1. MgHg2SeTe2 [P3m1, #156]: PET-OMat-S (machine-learned potential) B_0 36 GPa
2. MgZnCd2Te4 [Pm, #6]: r²SCAN crystal density 5.166 g/cm³, mean distance to the closest neighbouring atom 2.735 angstrom, lattice parameter along the a axis 7.449 angstrom, unit cell dimension b 4.529 angstrom, cell length c 7.860 angstrom, cell angle beta (conventional cell) 90.09 degrees
3. YOs2P2 [I4/mmm, #139]: PBEsol single-crystal elastic constant C33 294.4 GPa, single-crystal elastic constant C44 92.71 GPa, Poisson's ratio (Voigt–Reuss–Hill average) 0.257, polycrystalline longitudinal sound velocity 5.517 km/s, polycrystalline shear wave velocity 3.157 km/s, θ_D from the mean sound velocity 418.5 K
4. Ag2CdSnSTe3 [Cm]: r²SCAN V/N 31 Å^3/atom
5. Ti3Ru2Ga [P4/mmm, #123]: AM05 mean density of states in a window of roughly ±0.2 eV centred on E_F 0.667 states/eV per atom
6. LaHBrI [R3m, #160]: rVV10 V/N 28 Å^3/atom
7. FeCd2Ag [P4/mmm, #123], +3% (001) biaxial strain: PBEsol lattice strain perpendicular to the (001) planes -4.697 %
8. Ga6PAs5 [C222, #21]: r²SCAN directionally averaged hole effective mass (harmonic mean) 0.139 mₑ
9. BeCdZnS3 [Cm, #8]: HSE06 Γ-point frequency of the computational cell's topmost phonon branch 606.0 cm^-1
10. Sc2AsO2 [I4/mmm, #139]: r²SCAN single-crystal elastic constant C33 172.7 GPa, single-crystal elastic constant C44 5.67 GPa, Poisson's ratio (Voigt–Reuss–Hill average) 0.368
11. Ta2Nb3Ge [R-3m, #166]: MACE-MPA-0 (machine-learned potential) (remark: without LO-TO splitting) maximum zone-center phonon frequency (no LO-TO splitting) 267 cm^-1
12. Mg3Zn2O5 [C2/m, #12], +0.75% (010) biaxial strain: rigid-ion Morse (force field) energy relative to the unstrained structure 1.151 meV atom⁻¹, average in-plane normal stress (+ tensile, − compressive) 2.603 GPa
13. ScIn2Al [I-4m2, #119]: HSE06 mean density of states in a window of roughly ±0.2 eV centred on E_F 0.454 states/eV per atom, mean Fermi velocity ⟨v_F⟩ 7.994 10⁵ m/s, VRH shear modulus G 47.79 GPa, isotropic Young's modulus in the Voigt–Reuss–Hill (VRH) scheme 117.2 GPa, single-crystal elastic constant C11 125.5 GPa, single-crystal elastic constant C12 52.51 GPa
14. Mg3Ir2Ag [P4/mmm, #123]: PBEsol single-crystal elastic constant C33 165.7 GPa, single-crystal elastic constant C44 73.87 GPa, Drude plasma energy ħω_p averaged over directions 5.547 eV, ab-plane unscreened plasma frequency 5.562 eV, c-axis unscreened plasma energy 5.516 eV, orientationally averaged ρλ figure of merit 12.87 10⁻¹⁶ Ω m²
15. Zr2S [Cmcm, #63]: r²SCAN V/N 20 Å^3/atom
16. Mg3HgO4 [Imm2, #44]: optPBE-vdW directionally averaged hole effective mass (harmonic mean) 1.983 mₑ